Simulation summary

Mg_2 on clean tetragonal W₂N(001) (β-Mo₂N structure), most stable cluster geometry obtained, surface reaction not included; r2SCAN+rVV10 (remark: this method missed its lab check; the program warned about an electronic state; the slab's magnetism may be an artefact; a cluster changed between flat and heaped in this method; the heaped form may be barely stable, or a saddle; the surface is metastable, as it has a lower form); Eb = [n E_adatom/slab − E_cluster/slab − (n − 1) E_slab]/n 0.12 eV; detachment energy of one atom to an isolated adatom 0.25 eV
wurtzite gallium mononitride (space group P6₃mc, #186), Ga-site Os, charge +2, spin 1/2, about Cs symmetry, nucleus: Ga with 4 N at 1.93 to 2.03 Å, 3.27 Å from the atom with the most spin, mean of 2 alike; r2SCAN on HSE06 geometries; CQ(⁶⁹Ga) 24.0 MHz; net unpaired spin inside the atomic Voronoi polyhedron 0.007 electrons
anatase (titanium(IV) oxide), Ti-site Sc, charge 0, spin 1/2, about C2v symmetry, nucleus: Ti with 6 O at 1.83 to 2.09 Å, 2.09 Å from the atom with the most spin, mean of 2 alike; r2SCAN on HSE06 geometries (remark: a lower, rearranged state exists); CQ(⁴⁷Ti) 21.7 MHz; net unpaired spin inside the atomic Voronoi polyhedron -0.023 electrons
reconstructed m-HfO₂(001) (initially bare) with 0.9 per nm² of O→2 Cl substitutions, recoil ejection of Cl from the surface, PKA: outermost Cl with 1 Cl–Hf bond to the surface, E_PKA = 6.837 eV, direction: outward normal, cell: 1.06 nm², temperature: 0 K, one trajectory; r2SCAN molecular dynamics (remark: the fragment may still share charge with the slab where its flight was stopped); local moment μ_Cl (within atomic spheres, t = 82.98 fs) 0.27 μ_B
amorphous In-Ga oxide (In:Ga = 2:1), O atom (bonded to 3 In and 1 Ga; 2.77 Å from the defect) at interstitial H (charge -1; as a hydroxyl; nearest metals In at 2.5 Å, Ga at 2.7 Å, In at 2.8 Å, In at 2.8 Å and Ga at 2.9 Å); r²SCAN (remark: such values missed their lab check; a learned potential made the glass; it may ionize in a larger cell; metals trap two of the electrons, and in HSE06 such forms are almost never as stable as charge +1; includes a lasting rearrangement of the glass); C_Q (e²qQ/h) of ¹⁷O 2.02 MHz; ηQ 0.40
amorphous Ga2O3, O atom (bonded to 3 Ga; 2.92 Å from the defect) (the higher in coupling of 2 such) at an O vacancy holding two H (charge +2; as one H on metal and a hydroxyl; the missing O was bonded to 3 Ga; nearest metals Ga at 1.8 Å, Ga at 1.9 Å, Ga at 2.3 Å, Ga at 3.0 Å and Ga at 3.7 Å); LAK on r2SCAN geometries (remark: such values missed their lab check; a learned potential made the glass); C_Q (e²qQ/h) of ¹⁷O 5.49 MHz
shorted metal-ferroelectric-metal structure of Pca2_1 Hf₀.₅Zr₀.₅O₂(001) with Mo(110) as top and bottom electrodes, 8 cation planes, ordered alloy, bcc Mo strained to fit, abrupt single-domain slab, polarization taken from cubic fluorite, bottom to top, H interstitial sitting between cation planes 5 and 6 from the bottom, one per 79 Å², neutral cell; LDA on r2SCAN+rVV10 geometries (remark: not checked against measurements; includes a change in the film far from the defect); E_f of the added H vs. H₂ at 0 K (uncorrected) 0.85 eV
m-zirconium oxide, Zr-site Ti next to O-site C, charge +1, spin 1/2, on the O site with 3 Zr at a mean 2.09 Å, about C1 symmetry, nucleus: O with 3 Zr at 2.04 to 2.15 Å, 2.85 Å from the atom with the most spin; r2SCAN on HSE06 geometries (remark: this charge is never the stable one; in a test radical the isotropic part was over 25% off the all-electron value); isotropic ¹⁷O HFCC -16.2 MHz; anisotropic ¹⁷O hyperfine coupling constant b (A∥ = a + 2b) -4.64 MHz
intermediate in the aqueous cleavage of the Si-N bond of Si(NH2)2-NH in the ring Si(NH2)2NH(SiH2NH)3 (a cluster model of silicon nitride) by OH⁻, 3 further explicit waters, etchant at 1 mol/L, associative path; at this point: adduct; ωB97M-V/SMD//B3LYP-D4; Si(central)–N(leaving) Wiberg index 0.72; IAO-derived charge of the silicon center 1.68 e; partial charge on the leaving nitrogen from intrinsic atomic orbital analysis -1.17 e; WBI of the newly formed Si–O bond 0.40
WC (space group P-6m2), free-standing 0.71 nm thick (0001) film, 5 atomic layers, both faces W-terminated, with 6.8 H atoms/nm² adsorbed in an ordered layer on the top face, 300 K, current along [11-20]; r²SCAN (remark: not checked against measurements); G_ball/W (ΔEF = -0.2 eV) 5.06 G₀/nm; G_ball/W (ΔEF = -0.1 eV) 5.70 G₀/nm; G_ball/W (ΔEF = +0.1 eV) 5.82 G₀/nm; G_ball/W (ΔEF = +0.2 eV) 5.53 G₀/nm
Si(100) slab with N surface coverage of 10.2 atoms per square nanometre, built from the bare p(2×2) surface with buckled dimers, in-plane supercell area: 1.18 nm2; r2SCAN+rVV10 (remark: a rebuilt layer, which a real surface needn't reach); number of broken back bonds per cell 21
(Na, Ta) co-substituted perovskite CaTiO₃ (4 Na on Ca sites and 4 Ta on Ti sites per 8 formula units), single stress-free SQS cell, P1, axes apc ≤ bpc ≤ cpc; GGA-PBEsol (remark: not checked against measurements; the perovskite cell's tilts and polarity may come from its cation order); average M–X–M angle between connected octahedra 155.2 deg; largest deviation of α, β or γ from 90° 1.0 deg
solid C9H18N3O6Sb (SMILES CN(C)C(=O)[O][Sb]([O]C(=O)N(C)C)[O]C(=O)N(C)C), crystalline molecular solid, P21/c symmetry, primitive-cell Z = 4; rev-vdW-DF2 (remark: this method missed its lab check on differences between like compounds; melting and decomposition are ignored; this functional's sublimation energies depend on the pseudopotentials); log10 vapour pressure (Pa) at 25 °C -6.5; log10 vapour pressure (Pa) at 125 °C -0.2; log10 vapour pressure (Pa) at 175 °C 1.9; log10 vapour pressure (Pa) at 225 °C 3.5; solid–vapour equilibrium temperature at 1 Torr 455 K
gas-phase oxygen transfer Ir(C2H4)(acac) + N2O → IrO(C2H4)(acac) + N2, acac: acetylacetonate; PBE0-D3(BJ)//ωB97X-D3(BJ) (remark: the same calculation in ωB97M-V missed its lab check on activation energies; strong spin-orbit coupling is left out; a far lower saddle may exist); TS enthalpy relative to isolated reactants (triplet surface, T = 298 K) 76.6 kJ mol⁻¹
cluster of 4 Zn atoms on the bare GaAs(110) surface, lowest-energy non-flat-lying structure; r2SCAN+rVV10 (remark: may include a change of the surface itself); shortest Zn-Zn internuclear distance in the cluster 2.49 Å; shortest interatomic distance to As in the surface 2.45 Å; qB(cluster) 0.89 e; total Hirshfeld spin moment of the cluster 0.0 μ_B; E_adh (vs. isolated cluster at its as-adsorbed geometry, positive if bound) 3.44 eV
Y,Gd-codoped t-ZrO₂ (P42/nmc) with 3.12% Y and 3.12% Gd on the cation sublattice and 1.56% of O sites vacant for charge compensation, cell and ions relaxed to zero stress, single Zr₃₀YGdO₆₃ SQS cell; HSE06 (remark: not checked against measurements); one third of the trace of the optical dielectric tensor 4.68